## monoclinic Ge3SSeTe(010) slab (space group Cm), d_slab = 4.0 Å
PET-OMAD-S (machine-learned potential) results
surface energy σ: 0.26 J/m2

## monoclinic Ti2NbAl9 (space group C2/m), mercury replacing aluminum (site 1 of 4), sublattice concentration 1/18
GGA-PBE results
remark: doubtful: it relaxed to a cell whose proportions differ from the given one's by over 8%
substitution energy E_sub: 1.39 eV

## monoclinic AgBP2S6 (space group C2), two-dimensional structure, thickness of 2 layers
HSE06@PBE results
valence band maximum below the vacuum level: 6.41 eV

## orthorhombic ScAlTa2O8 (space group Imm2), nitrogen replacing oxygen (site 1 of 4), sublattice concentration 1/24
RPBE results
M_tot per cell: 1 Bohr magnetons
maximum spin magnetic moment on a single atom: 0.595 Bohr magnetons

## trigonal WVS3Se (space group P3m1), bromine replacing selenium, sublattice concentration 1/4
PBE+D3(BJ) results
electronic density of states near the Fermi level (within about 0.4 eV): 0.315 states/eV per atom

## tetragonal SrHBr (space group P4/nmm), neutral native bromine interstitial, 24-atom supercell, referenced to the pure elements
GGA-PBE results
remark: doubtful: it includes the strain energy of another functional's geometry
defect formation enthalpy ΔH_f: 1.04 eV

## hexagonal ordered Hg0.5Zn0.5Se (space group P63mc)
GGA-PBE results
remark: doubtful
G_Hill: 17.54 GPa
modulus of elasticity (Hill average): 46.93 GPa
elastic stiffness c11: 68.91 GPa
elastic stiffness c12: 38.43 GPa
elastic stiffness c13: 32.22 GPa
elastic stiffness c33: 92.09 GPa

## Ni2Al5 (space group R-3m)
LDA results
mean atomic volume: 13.6 Å^3/atom

## InGaNAs (space group P3m1)
GGA-PBE results
remark: doubtful: it includes the strain energy of another functional's geometry
formation energy: -0.03 eV/atom

## monoclinic NaLi2Sc3N3Cl3 (space group Cm)
GGA-PBEsol results
bulk modulus B: 64 GPa

## monoclinic In6Te4SeS (space group Cm)
SevenNet-l3i5+D3(BJ) (machine-learned potential) results
mean atomic volume: 29.1 Å^3/atom

## ilmenite-type MgSnO3, silicon replacing tin, sublattice concentration 1/8
GGA-PBE results
remark: doubtful: it includes the strain energy of another functional's geometry
substitution energy E_sub: -2.90 eV